Calculated properties

With r2SCAN with semicore states, we obtain for a Ga atom (bonded to 4 O at 1.81 to 1.88 Å) (the higher in coupling of 2 such) in amorphous InGaZnO4 quenched at 3 K/ps (defect-free, quenched sample 5) (remark: such values missed their lab check; a learned potential made the glass) a quadrupole coupling C_Q of ⁷¹Ga of 20.0 MHz.
With optB88-vdW//r2SCAN+rVV10, we obtain for the reaction SiMe3(NMe2) → SiMe3* + NMe2* (SiMe3(NMe2) = (dimethylamino)trimethylsilane) on bare Pt(111) (1.07 nm² cell) (remark: not checked against measurements; its electronic state is in doubt) a reaction energy (from the separated reactants to the adsorbed products, with the surface annealed) of -1.50 eV.
Calculations on initially bare amorphous Al2O3, after adsorbing 7.2 HCl per nm² (1.11 nm² cell) with r2SCAN+rVV10 (remark: a rebuilt layer, which a real surface needn't reach; one patch of a glass that a learned potential made) yield a number of broken back bonds in the cell of 9.
With HSE06 hybrid DFT, we obtain for wurtzite ZnO with Mn on 8.33% of the cation sites (stress-free, one quasi-random Zn44Mn4O48 cell, single domain) (remark: the same calculation in r2SCAN+rVV10 missed its lab check) a piezoelectric constant d33 of 10.6 pm/V, a piezoelectric constant d31 of -5.1 pm/V, a piezoelectric constant d15 of -10.5 pm/V and a piezoelectric constant d33,f of a clamped film (along c) of 5.51 pm/V.
Calculations on the etch step (*O)2Si(OH)2 + HF(g) → (*O)SiF(OH)2 + *OH (HF breaking the Si-O back bond, with a neighbouring group of the surface as the proton's relay) on α-quartz SiO2(0001) with 9.7 geminal OH groups per nm² (1.44 nm² cell) with transition-state theory on ωB97M-V//r2SCAN+rVV10 (remark: r2SCAN+rVV10 missed its lab check on barriers; a higher saddle may lie on the way) yield a log10 of the rate of crossing the barrier in s⁻¹ (from the gas at 1 Torr, per free site, 25 °C) of -20.6, a log10 of the rate of crossing the barrier in s⁻¹ (from the gas at 1 Torr, per free site, 250 °C) of -10.9, a log10 of the rate of crossing the barrier in s⁻¹ (from the gas at 1 Torr, per free site, 600 °C) of -5.8, a log10 of the rate constant of crossing the barrier in s⁻¹ (from the adsorbed state, 25 °C) of -17.5, a log10 of the rate constant of crossing the barrier in s⁻¹ (from the adsorbed state, 250 °C) of -4.9 and a log10 of the rate constant of crossing the barrier in s⁻¹ (from the adsorbed state, 600 °C) of 1.8.
With CCSD(T)//ωB97X-D3(BJ), we obtain for gaseous NMe3 (name: trimethylamine) a vertical ionization energy of 8.52 eV and an adiabatic ionization energy of 7.82 eV.
With LAK on r2SCAN geometries, we obtain for an O atom (bonded to 2 In and 1 Zn; 2.67 Å from the defect) at an O vacancy holding one H (charge -1; as H on metal; the missing O was bonded to 4 In; nearest metals In at 1.9 Å, In at 2.0 Å, In at 2.3 Å, In at 2.3 Å and Ga at 3.5 Å) in In-Ga-Zn oxide (amorphous, 3:1:2 metal atomic ratio) (remark: such values missed their lab check; a learned potential made the glass; metals trap two of the electrons, and in HSE06 such forms are almost never as stable as charge +1) a quadrupole coupling C_Q of ¹⁷O of 5.20 MHz.
With transition-state theory on rev-vdW-DF2//r2SCAN+rVV10, we obtain for the reaction Ru(tmm)(CO)3 → Ru(tmm)(CO)2* + CO (Ru(tmm)(CO)3 = tricarbonyl(trimethylenemethane)ruthenium) at a full inhibitor layer of (dimethylamino)trimethylsilane (bound by SiMe3(NMe2) + H* → SiC3H9* + C2H7N; 2.8 per nm²) on native copper oxide modeled as Cu2O(100) with 5.6 bridging OH nm⁻² (1.43 nm² cell, gas at 10 Pa) (remark: not checked against measurements; from a constrained structure, not a true saddle; with estimated vibrations) a log10 of the rate constant of the reaction from the adsorbed state in s⁻¹ (250 °C) of -26.0.
With r2SCAN meta-GGA, we obtain for a Ga atom (neighbours O at 1.83, 1.85, 1.87 and 1.89 Å; nearest metal Ga at 3.07 Å; 4.64 Å from the defect) at an O vacancy (charge +1; the missing O was bonded to 3 Ga; nearest metals Ga at 1.8 Å, Ga at 1.9 Å, Ga at 2.5 Å, Zn at 3.1 Å and Ga at 3.4 Å) in amorphous Ga-Zn-O with Ga:Zn = 5:1 (remark: not checked against measurements; a learned potential made the glass; this method's Ga and In couplings were 30 to 70% too small in two measured radicals; the isotropic part lacks core polarization; this form is never the stable one in HSE06) an isotropic ⁶⁹Ga hyperfine coupling of 61.4 MHz, a principal ⁶⁹Ga hyperfine value (smallest in size) of 58.3 MHz, a principal ⁶⁹Ga hyperfine value (middle in size) of 58.4 MHz and a principal ⁶⁹Ga hyperfine value (largest in size) of 67.5 MHz.
With r2SCAN meta-GGA, we obtain for Sb substituting for Si at the tetragonal WSi2(110)/Ti-terminated TiN(111) coincidence interface (one solute atom per 0.71 nm², matched at 4:9 surface cells, rotated by 0.2°, TiN strained by 1.2% and 0.4%) (remark: this method missed its lab check; an idealized interface, with no sites tried inside the TiN; the conductor would break within itself first) a Rice-Wang change in the work of separation per solute atom (negative if embrittling) (solute on the WSi2 fracture surface) of -2.35 eV and a change in the work of separation per area (solute on the WSi2 fracture surface) of -0.53 J/m².
With ωB97X-D3(BJ), we obtain for gaseous CoCp(PH3)⁺ (quartet, cation of: (cyclopentadienyl)(phosphine)cobalt) a shortest Co-C distance (center to ligand) of 2.125 Å, a longest Co-C distance (center to ligand) of 2.246 Å, a Co-P distance of 2.337 Å and a Cp-Co-P angle of 143 degrees.
With r2SCAN+rVV10, we obtain for the reaction La* + 3 Cl* + 3 CH4(g) → La vacancy + La(CH3)3(g) + 3 HCl(g) at a top La atom (originally bonded to 8 Cl) on (10-10) LaCl3 (1.96 nm² cell) (remark: this method missed its lab check on which materials etch) an overall reaction energy per atom removed of 13.36 eV.
Calculations on the O-site F dopant in amorphous InGaZnO (In/Ga/Zn = 1/3/6) (at an O site originally bonded to Ga at 1.82 Å, Ga at 1.90 Å, Zn at 2.02 Å, Fermi level at the conduction band minimum, against ½F2 and ½O2) with DD-PBE0 (remark: a learned potential made the glass; not checked against measurements; one site in one model; a lower form of another sort isn't counted) yield a formation energy (charge -1) of -0.17 eV.
Calculations on an O atom (bonded to 3 Ga; 3.02 Å from the defect) at an O vacancy (charge 0; the missing O was bonded to 1 In and 2 Ga; nearest metals Ga at 1.5 Å, In at 1.9 Å, Ga at 2.4 Å, Ga at 2.7 Å and Ga at 3.5 Å) in amorphous In-Ga oxide (In:Ga = 3:1) with HSE06 on r2SCAN geometries (remark: such values missed their lab check; a learned potential made the glass) yield a quadrupole coupling C_Q of ¹⁷O of 7.30 MHz.
With r2SCAN ΔSCF on r2SCAN+rVV10 geometries, we obtain for a surface Rh atom (bonded to 9 Rh, and to 2 C of the adsorbate; 0.2 Å above the adsorbate-free surface's top heavy atom) beside intact adsorbed hexafluoroacetylacetone (enol) on uncovered (111) face of rhodium (coverage 1.01 per nm²) (remark: its lab check passed, but had no case like this) a core-level Rh 3d5/2 binding energy (from the Fermi level, calibrated to one measured line) of 307.30 eV, a core-level Rh 3d5/2 binding-energy shift (relative to the substrate's own line) of 0.08 eV, an initial-state part of the Rh 3d5/2 shift (relative to the substrate's own line) of -0.24 eV and a final-state (screening) part of the Rh 3d5/2 shift (relative to the substrate's own line) of 0.32 eV.
With r2SCAN+rVV10, we obtain for Hf(NMe2)4 adsorbed on bare In0.5Ga0.5As(110) (coverage 0.51 per nm², intact) (remark: the alloy is an ordered stand-in) a shortest bond from adsorbate Hf to surface As of 2.86 Å, a shortest bond from adsorbate N to surface In of 2.35 Å, a shortest bond from adsorbate N to surface Ga of 2.06 Å, a largest change in Hf-N bond length on adsorption of 0.168 Å and a largest change in C-N bond length on adsorption of 0.024 Å.
Calculations on a freestanding (10-10) thin film (t = 1.68 nm) of hexagonal MoP (P-6m2, #187) (12 atomic layers, unlike faces with the top one P-terminated, 300 K, current along [0001]) with r2SCAN meta-GGA (remark: not checked against measurements) yield a ballistic conductance per width of 11.6 G₀/nm, a ballistic conductance per cross-sectional area of 0.533 ×10¹⁵ S/m², a ratio to the bulk's ballistic conductance per area of 0.726 and a ratio to the bulk's conductivity (at the same constant relaxation time) of 0.466.
With binary-encounter-Bethe (BEB) theory on Hartree-Fock orbitals with an ωB97M-V threshold, we obtain for gaseous WCl5(SMe) (name: pentachloro(methanethiolato)tungsten) (remark: not checked against measurements; Hartree-Fock's electronic state may differ from DFT's) a total electron-impact ionization cross section at 10 eV of 0.0764 Å², a total electron-impact ionization cross section at 12 eV of 0.467 Å², a total electron-impact ionization cross section at 15 eV of 2.86 Å², a total electron-impact ionization cross section at 20 eV of 8.75 Å², a total electron-impact ionization cross section at 30 eV of 16.9 Å² and a total electron-impact ionization cross section at 50 eV of 23.6 Å².
With r2SCAN meta-GGA, we obtain for zinc-blende Al0.67Sc0.33N doped with 6.25% Mg on the cation sublattice and compensated by 2.08% vacancies on the N sublattice (stress-free, one quasi-random Al29Sc16Mg3N47 cell) (remark: not checked against measurements) a lattice constant a of 4.571 Å.
Calculations on a free-standing cubic (P-43m) HfO2(111) slab with 5 cation layers (with 2 H2O taken up on each face per 44 Å² cell) with r2SCAN+rVV10 (remark: not checked against measurements; the film left that phase as it relaxed, and what it became depends on the search; sensitive to the arrangement of H) yield a mean bond length in cation layer 1 (counted from the face with the higher vacuum level) of 2.113 Å, a mean bond length in cation layer 2 (counted from the face with the higher vacuum level) of 2.115 Å, a mean bond length in cation layer 3 (counted from the face with the higher vacuum level) of 2.113 Å, a mean bond length in cation layer 4 (counted from the face with the higher vacuum level) of 2.108 Å and a mean bond length in cation layer 5 (counted from the face with the higher vacuum level) of 2.105 Å.
With HSE06-D3(BJ)//r2SCAN+rVV10 with a ωB97M-V cluster correction, we obtain for the reaction Ge (second layer) + Si (top layer) → Ge (top layer) + Si (second layer) (direct exchange between the top two layers; the two bonded atoms swap places directly, with no adatom or vacancy to help) on H-passivated Si(001)-(2×1) with +3.0% biaxial in-plane strain (2.51 nm² cell) (remark: not checked against measurements) an activation barrier of 4.00 eV and a reverse barrier of 3.84 eV.
Calculations on the CsCl-type RuSi(110) slab with one O-for-Si substitution 2.1 Å below its Ru/Si-terminated surface (O relaxes off the site) with rev-vdW-DF2 (remark: metastable, as the impurity lies over 1 eV lower away from the site) yield a height of O above the clean surface's top atoms of -2.05 Å, a displacement of O from the lattice site of 1.60 Å, a distance from O to the nearest Si of 1.73 Å, a distance from O to the nearest Ru of 2.01 Å, a Bader charge of O of -1.22 e and a largest displacement of a host atom of 0.40 Å.
With PBE0-D3(BJ)//ωB97X-D3(BJ), we obtain for the IrCl2Br + Cl channel of gas-phase IrCl3Br dissociation (remark: not checked against measurements; a ground state's spin is unsure) a bond dissociation energy at 0 K of 2.32 eV.
Calculations on the extrinsic Frank partial in cubic BAs (F-43m, #216) (Burgers vector 1/3⟨111⟩, line along ⟨110⟩, fault plane (111), core structure: 5/7 ring, with every atom fourfold, dipole array with cores 17 Å apart) with r2SCAN meta-GGA (remark: not checked against measurements; the cell has little or no gap, so it may not be converged) yield a smallest bond angle (at the As core) of 84 degrees and a largest bond angle (at the As core) of 138 degrees.